DFT results

Compound & Case & Functional & Remark & O K-edge XANES onset energy at σ = 0.25 Mb [eV] & Centre of gravity of the oxygen K-edge X-ray absorption spectrum over 528–548 eV [eV] & X-ray absorption peak energy E$_p$ (O K edge, 1st of 2 peaks) [eV] & Absorption peak position E$_{peak}$ at the O K edge (peak 2 of 2) [eV] \\
\hline
InGaZnO$_4$ (amorphous, quench rate = 270 K/ps) & O atom (neighbours Zn at 1.92 Å (which has 4 O), In at 2.08 Å (6 O), In at 2.09 Å (5 O)), quenched structure 5 without defects, reorganized into a lower-energy form, spectrum broadened by 1 eV, energy scale aligned using the measured ZnO peak & r²SCAN with a full core hole & such values missed their lab check; a learned potential made the glass & 531.43 & 538.05 & 534.2 & 536.4 \\